G-phase Zr6Co16Si7: theory against experiment

Lattice constant a: calculated: DFT-PBE 11.38 Å | experiment: 11.417 Å (Mg6Cu16Si7 type); 11.447 Å (Th6Mn23 type (G phase))